Calculated properties

Task: estimate the DFT-r2SCAN result for ZrHf2Pb2O8 (C2/m).
Answer: heat of formation -3.00 eV/atom

Task: estimate the optB88-vdW result for AlCdCl5 (Immm).
Answer: volume per atom 25.5 Å^3/atom